Calculated properties

Within r2SCAN+rVV10, potassium manganese trichloride (space group P-1, No. 2) is found to have a calculated max. energy gap near E_F of 3.956 eV and a calculated HOMO-LUMO gap of 3.956 eV.